Calculated properties

Sc3AsS3 in No. 214 by r2SCAN+rVV10 -> K0 72 GPa
IrPd11Au4Sn10Sb6 in No. 164 by DFT-LDA -> K0 127 GPa
K3TaTe4 in Pnma by r2SCAN+rVV10 -> K0 16 GPa
NiCuC in P-3m1 by r2SCAN meta-GGA -> K0 206 GPa
CsIr2Al9 in No. 141 by r2SCAN meta-GGA -> K0 93 GPa
Ru2GaAs in P21 by r2SCAN meta-GGA -> K0 177 GPa
Al4SnSb2Te in No. 111 by r2SCAN meta-GGA -> K0 51 GPa
RbAl4Sb3Te2 in P-4m2 by r2SCAN+rVV10 -> K0 40 GPa